DFT results

r2SCAN predicts that a periodically ordered alloy containing 1 C_N per 8 N lattice sites in AlN [#186] (wurtzite-derived Al8N7C supercell, neutral, Cm, under [0001] uniaxial tension, remaining stresses fully relaxed) (remark: the structure may change to another form before the highest stress; the cell distorts with no load, and only one orientation of that was followed) has a tensile Cauchy stress σ at a strain of 5.9% of 15.7 GPa, a tensile Cauchy stress σ at a strain of 8.4% of 24.1 GPa, a tensile Cauchy stress σ at a strain of 10.9% of 31.6 GPa, a tensile Cauchy stress σ at a strain of 13.4% of 37.3 GPa and a tensile Cauchy stress σ at a strain of 15.9% of 40.2 GPa. BEEF-vdW on rev-vdW-DF2 geometries predicts that an ordered monolayer of the phosphonic acid C18H39O3P (R-PO(OH)2 → RPO3H* + H*, R = octadecyl, H* on a surface anion) on pristine (10-10) face of GaN (molecules packed at 4.06 per nm², 2 to a cell) (remark: this kind of calculation missed its lab check; such changes were mostly too negative; protons moved, so the layer isn't quite the equation's product) has a work function shift ΔΦ on coating (vacuum-level step, excluding band bending) of 0.45 eV. PBEsol on HSE06 geometries predicts that C_P-C_P in InP (charge +1, spin 1/2, about Cs symmetry, nucleus: C with 1 C at 1.26 Å and 1 In at 2.35 Å, part of the defect, 4.14 Å from the atom with the most spin) (remark: this charge is never the stable one) has a ¹³C Fermi contact term a of -2.33 MHz, an axial component b of the carbon-13 hyperfine tensor (A∥ = a + 2b) of 0.11 MHz and a spin density integrated over the atom's Voronoi cell of 0.001 electrons. r2SCAN predicts that the 60 In atoms in a-In–Ga–Zn–O with cation ratio In:Ga:Zn = 10:1:1 (non-defective cell, melt-quench realization 6) (remark: not checked against measurements; a learned potential made the glass) has an atom-to-atom spread (1σ) of the initial-state In 1s shift of 0.32 eV, a most negative initial-state In 1s XPS chemical shift from the mean binding energy of -0.87 eV and a most positive initial-state In 1s chemical shift from the average binding energy of these indium atoms of 0.76 eV. DD-PBE0 on HSE06 geometries gives Bi_Ge-Vac_Ge in Ge (at the measured lattice, charge -2, spin 1/2, about Cs symmetry, nucleus: Ge with 3 Ge at 2.44 to 2.45 Å and 1 Bi at 2.73 Å, 4.62 Å from the atom with the most spin, mean of 2 alike) (remark: probably depends on the cell's size; sensitive to the k-mesh) a spin density integrated over the atom's Voronoi cell of 0.019 electrons. PBEsol gives Hf0.5Zr0.5O2:(Sr,Nb) in the polar Pca2₁ phase, on 6.25% and 12.5% of cation sites respectively (unstressed, one Hf13Zr13Nb4Sr2O64 SQS, uniform polarization inversion, SA-type oxygen displacement across the cation planes, Pbcm structure on the path) (remark: not checked against measurements) a polarisation switching barrier of 123.1 meV per formula unit, a reaction energy of polarization switching, E_final − E_initial, without dopant rearrangement of -0.1 meV per formula unit and a spontaneous polarization Ps (half the switched charge along c) of 71.8 μC/cm2. rev-vdW-DF2 with HSE06 band edges gives B_Sb in ordered AlSb0.125As0.875 [#216] (ordered structure, atoms exchanged with the bulk elements) (remark: not checked against measurements) an energy of defect formation with the Fermi level at the gap centre of 1.68 eV and a defect charge state q (EF at midgap) of -2 e. r2SCAN predicts that C_O-H_i in alpha-Al2O3 [#167] (net magnetization 0 μB (q = +3), 1 μB (q = +2), metastable geometry for q = +2) (remark: it has rearranged away from the named sites; one charge is never the lowest (negative U); one vibration describes it poorly; such barriers missed their lab check, and real ones can be far lower) has a classical activation energy for hole capture at charge +2, from the CC diagram of 0.20 eV and a hole capture barrier from Marcus theory (initial charge state +2) of 0.19 eV.